Simulation summary

1. (110)-oriented tetragonal V$_{2}$In surface (space group #139), 6.7 Å thick film: r²SCAN E$_{surf}$ 1.99 J/m^2
2. CsCl-type ruthenium monosilicide, copper-on-silicon substitution, site fraction 1/16: r²SCAN length of lattice vector a 2.912 angstrom, average distance from the impurity site to the 8 nearest atoms 2.578 angstrom, atomic volume change ΔΩ/Ω$_{0}$ -0.176 %
3. (010)-oriented monoclinic BaCaZn surface (space group #12), 6.7 Å thick film: HSEsol (remark: doubtful: it includes the strain energy of another functional's geometry) E$_{surf}$ 0.46 J/m^2
4. trigonal Zr$_{3}$Cr$_{8}$Al (space group #156), neutral antisite aluminum on the chromium sublattice (site 1 of 4), 36-site supercell: GGA-PBEsol D(E) averaged from about 0.4 eV below to about 0.4 eV above E$_{F}$ 1.021 states/eV per atom